{"compound": "Na2Zr7N10", "space_group": "No. 12", "method": "DFT-r2SCAN", "atomic volume [Å³ per atom]": 14}
{"compound": "Pb2Bi2O4Se", "space_group": "No. 139", "method": "r2SCAN+rVV10", "atomic volume [Å³ per atom]": 19}